* ZrW2MoC4 (C2/m): PBEsol+DMFT largest local d moment surviving at long times in the paramagnet 0.143 Bohr magnetons, max. instantaneous d moment 1.737 Bohr magnetons, quasiparticle mass enhancement 1.052
* PtZn8 (I4/mmm), on the lattice of PtAu8: r²SCAN computed band gap E_g 0.00 eV
* ordered Ta0.8Nb0.2C (I4/m): r²SCAN D_calc 13.07 g/cc, average nearest-neighbor distance 2.223 Å, cell parameter a 7.069 Å, unit-cell edge length c 4.457 Å, ⟨d⟩ from the Ta site to its 6 NNs 2.230 Å
* RuCu4Ni (Amm2): GGA-PBEsol mean density of states in a window of roughly ±0.2 eV centred on E_F 0.818 states/eV per atom
* C4H4TlI3N2 (P-1), +1.5% strain applied along the [010] axis: GW (G₀W₀@r²SCAN) computed band gap E_g 3.99 eV
* CrAu2Ni (I-4m2): GGA-PBEsol V/N 14.4 Å3/atom
* Nb6AlAu (Pm-3): PET-OMAD-S (machine-learned potential) (remark: without LO-TO splitting) top zone-centre optical mode 275 cm^-1
* HfPt2 (I4/mmm): SOGGA computed band gap E_g 0.00 eV